Calculated properties

Compound, Space group, Case, Functional, Remark, Result, experimental value
GaP2Zr6, "P-62m, No. 189", "biaxial ε∥ = +1.5%, (0001) plane", r2SCAN, -, lattice constant a 7.370 Å; lattice constant c 3.768 Å; density 6.362 g/cm³; mean distance to the nearest neighbour 2.779 Å; shortest distance from Ga to its first shell of neighbours 2.683 Å; longest distance from Ga to its first shell of neighbours 3.046 Å, -
β-oxygen, -, -, r²SCAN+D3(BJ), doubtful, lattice constant a 3.354 Å; lattice constant c 11.23 Å, "a = 3.307, c = 11.256 Å (β, 38 K)"